DFT results

Formula, Space group, Case, Method, Remark, Result
D023 Al3Zr, I4/mmm, r2SCAN structure, r2SCAN + Boltzmann transport with a constant mean free path, this method missed its lab check, apparent carrier concentration from the magnitude of the mean Hall coefficient at 295 K 6.22 ×10²² cm⁻³; Hall mobility per nm of mean free path at 295 K 0.522 cm²/(V s)
the gas-phase dissociation TiCl2(NMe2)⁺ → TiCl(NMe2) + Cl⁺, -, -, ωB97M-V//ωB97X-D3(BJ), not checked against measurements, reaction energy for dissociation at 0 K 10.08 eV
the reaction O2* → 2 O* on Al-terminated RuAl(100) precovered with 16.7 O per nm², -, 1.07 nm² cell, r2SCAN+rVV10//rev-vdW-DF2, "the same calculation in rev-vdW-DF2 missed its lab check on clean surfaces' barriers; the surface itself rearranges; the layer rearranges into a lower form than its reference; it may split as it lands; the layer has a lower arrangement that the search missed; the barrier may be too high, as the path starts above the reactants' lowest state; counts from the reactant's rearranged layer; the top may be too high, as its layer is in a higher form than the reactant's; no saddle was found on the path", energy barrier of the proposed pathway from the adsorbed reactant 0.37 eV
reaction Ni(dmap)2(g) + 2 SiH4(g) → NiSi2(s) + CH3N(CH3)CH2C(CH3)O(g) + CH3CHCH2(g) + CH3NCH2(g) + 4 H2(g) + H2O(g), -, dmap: 1-dimethylamino-2-propoxide, optB88-vdW//rev-vdW-DF2, "this method missed its lab check, putting depositions too far uphill", electronic energy of reaction 0.52 eV; Gibbs free energy change at 200 °C for gaseous reactants and products each at 1 bar -3.67 eV; Gibbs free energy change at 300 °C for gaseous reactants and products each at 1 bar -4.46 eV; Gibbs free energy change at 400 °C for gaseous reactants and products each at 1 bar -5.25 eV
"Si(100)-2×1 surface saturated with H–Si–Si–NH2 dimers, all oriented the same way within a row", -, "C atom (in C2H4O2; bonded to 3 H and C) of reacted acetic acid (inserted into a surface Si-Si bond), at a coverage of 0.85/nm²", PBEsol ΔSCF on r2SCAN+rVV10 geometries, other products may be lower, C 1s core-electron binding energy (CEBE) from the adsorbate-free substrate's vacuum level on a scale anchored to one measured line 289.29 eV
CaNi2Ge2, "I4/mmm, #139", r²SCAN geometry, PBEsol + Boltzmann transport with a constant relaxation time, the same calculation in r2SCAN missed its lab check on Hall coefficients for a constant mean free path, "295 K ordinary Hall coeff. (low field, B along a, − for electrons, + for holes) 1.34 ×10⁻¹⁰ m³/C; normal Hall coefficient at 295 K in a weak magnetic field parallel to c (negative for n-type conduction) 0.592 ×10⁻¹⁰ m³/C; low-field ordinary Hall constant at 295 K, averaged over field directions (positive if hole-like) 1.09 ×10⁻¹⁰ m³/C"
L12 Al3Sc, -, cobalt on the aluminum site, GGA-PBEsol, not checked against measurements, "hydrostatic strain-induced shift in formation energy at ΔV/V = -1.5% -58 meV; hydrostatic strain-induced shift in formation energy at ΔV/V = +1.5% 57 meV; ΔEf at -2% biaxial strain in the (001) plane, lowest-energy defect orientation -154 meV; ΔEf at +2% biaxial strain in the (001) plane, lowest-energy defect orientation 65 meV; strain-induced shift in formation energy for the lowest-energy defect orientation, uniaxial stress along [100], -1% strain -43 meV; strain-induced shift in formation energy for the lowest-energy defect orientation, uniaxial stress along [100], +1% strain 15 meV"
Ga DB backed by three N atoms near the interface of Si3N4 with the polar faces of GaN, -, "0.6 Å into the GaN from interface 1, the Ga face, (0001), of GaN against Si3N4, total charge 0, reaction: among the atoms of Ga-H + HF, a step that breaks Ga-H, Ga-F, Si-F and N-H and forms Ga-F and H-H", HISS, one path at one site in one model; not checked against measurements, energy of the initial state with respect to a lone neutral passivated site and a free HF molecule -0.66 eV; energy of the final state with respect to the neutral passivated site alone and a free HF molecule -0.07 eV; asymptotic reaction energy (separated reactants to separated products) -0.93 eV
low-density a-InGaZnO4 model with ρ = 5.24 g·cm⁻³, -, "Ga atom (bonded to 4 O at 1.84 to 1.89 Å), defect-free quenched configuration #1", LAK on r2SCAN geometries, such values missed their lab check; a learned potential made the glass, ⁷¹Ga QCC (C_Q) 12.5 MHz
reaction Ru(hfac)2(CO)2* + O* → Ru(CF3C(O)CC(CF3)O)(hfac)(CO)2* + OH* on Ru(0001), -, hfac: hexafluoroacetylacetonate, optB88-vdW//rev-vdW-DF2, the same calculation in rev-vdW-DF2 missed its lab check, Ea relative to separately adsorbed reactants 2.45 eV
clean (010) surface of β-Ga2O3, -, "surface Ga atom (bonded to 3 O, and to S of the adsorbate; level with the adsorbate-free surface's top heavy atom; one of 2 alike) beside reacted EtSH (split into C2H5S (on Ga) and H (on O)), at a coverage of 0.73/nm²", r2SCAN ΔSCF on r2SCAN+rVV10 geometries, "its lab check passed, but had no case like this; the surface is metastable, as it has a lower form; other products may be lower", "Ga 2p3/2 CLS relative to the substrate component -0.17 eV; Ga 2p3/2 CLS in the initial-state approximation, relative to the substrate peak 0.07 eV; Ga 2p3/2 core-level shift from the substrate line (final-state part only) -0.24 eV"
CaPtSi, P213, r2SCAN structure, LAK, -, Fermi velocity averaged over the Fermi surface 6.35 ×10⁵ m/s
unsupported (111) nanosheet comprising 5 cationic layers of orthorhombic Pca21-HfO2, -, "bulk P along [001], H2O surface density of 6 per 45 Å² on each of the two faces", r2SCAN+rVV10, not checked against measurements, average bond length of 3-fold coordinated O at the positive polar surface 2.10 Å; mean Bader charge qB of μ_3-O at the surface on the positive side of the polarization -1.32 e; average bond length of 4-fold coordinated O at the positive polar surface 2.18 Å; mean Bader charge qB of μ_4-O at the surface on the positive side of the polarization -1.34 e; mean bond distance of OH with 1 neighboring cation at the surface with positive polarization charge 2.16 Å; mean Bader charge of OH ligands bound to 1 cation on the face at the positive end of the polarization -0.69 e
AlN(0001) surface with three quarters of its outermost Al atoms capped by NH2 and the remainder by NH3, -, "etch step *Al + *NH2 + HF(g) + HF(g) → *Al-F + HF(g) + NH3(g) (HF turning NH2 into NH3, with a second HF as the proton's relay), A_cell = 1.00 nm²", HSE06-D3(BJ)//r2SCAN+rVV10, not checked against measurements; a higher saddle may lie on the way; the polar slab has an unscreened field; the saddle covers only a later part of the step; the saddle covers only part of the step, "Ea,rev (from adsorbed products) 0.60 eV"
SiClBrI⁻ + H dissociation channel of electron attachment to an isolated SiHClBrI molecule, -, -, B2GP-PLYP-D3(BJ)//ωB97X-D3(BJ), not checked against measurements, thermochemical reaction threshold ΔE(0 K) 0.56 eV
LaF3(0001) slab, -, "reaction La(OCH3)2* + F* → La vacancy + LaF(OCH3)2(g) at a top La atom (originally bonded to 9 F), 1.33 nm² slab cell", rev-vdW-DF2//r2SCAN+rVV10, not checked against measurements, energy required for desorption of the etch product 5.57 eV
α-quartz GeO2, "P3_121, #152", "interstitial ruthenium, best-case growth conditions for incorporation, μ_Ru = 0 eV with the elemental standard state as zero", r2SCAN with HSE06 band edges, a lower state may be missing; not checked against measurements, formation energy E_f of the defect with charge +1 for a Fermi level at the top of the valence band 0.91 eV; formation energy E_f of the defect with charge 0 for a Fermi level at the top of the valence band 4.54 eV
Ge(100)-(2×1):H with one H per dimer atom, -, "PH3 adsorbed, in-plane cell area 1.28 nm²", rev-vdW-DF2//r2SCAN+rVV10, not checked against measurements, "adsorption energy of the intact molecule, negative when bound -0.21 eV"
gas-phase addition reaction of RuOF4 with H2O giving Ru(OH)2F4, -, -, ωB97X-D3(BJ), spin-contaminated, "Δ‡S at 298 K and 1 bar (singlet PES, referenced to separated reactants) -141.4 J/(mol K); ΔZPVE from the separated reactants to the singlet TS -1.7 kJ mol⁻¹"
otherwise H-covered (11-20) surface of 4H-SiC, -, "reaction CH3* + H* → CH4(g) (recombinative desorption) at two bonded surface atoms (Si-CH3 and C-H), in-plane supercell area 1.07 nm²", RPBE//r2SCAN+rVV10, not checked against measurements, reaction energy to the separated products 1.99 eV; reaction energy with products still adsorbed 2.12 eV; E_des of the gaseous product -0.12 eV
gaseous PHBr2, -, name: dibromophosphine, PBE0-D3(BJ)//ωB97X-D3(BJ), -, vertical IE 9.65 eV
amorphous SiO2 with 4.1 OH per 100 Å² of surface, -, "reaction [C2H3O2]* + MoF6 → F* + [C2H3O2]MoF5 at a full inhibitor layer of acetic acid (bound by AcOH + OH* → C2H3O2* + H2O; 3.4 per nm²), in-plane cell area 1.45 nm²", rev-vdW-DF2//r2SCAN+rVV10, not checked against measurements; an unconfirmed saddle; one patch of a glass that a learned potential made; the slab has a lower form, TS energy relative to separated reactants 1.06 eV; ΔE‡ (from the adsorbed state) 1.30 eV
W(110)/a-Al2O3/W(110) MIM structure with 6.2 added oxygen atoms per nm², -, O atom (bonded to 3 Al at 1.76 to 1.84 Å; 5.3 Å into the amorphous Al2O3 from the electrode's outer plane) in a stack, r2SCAN ΔSCF, "atoms' shifts narrowly missed their lab check; one small model of the interface; the stack has a lower, rebuilt form; the oxide's binding energies are probably too high", "O 1s BE (vs. EF, calibrated to one measured line) 532.35 eV"
the reaction SiBr2N(CH3)2* → N(CH3)2* + SiBr2* on Si-terminated C54-TiSi2(111), -, -, optB88-vdW//rev-vdW-DF2, the same calculation in rev-vdW-DF2 missed its lab check, activation energy from the adsorbed reactant 0.64 eV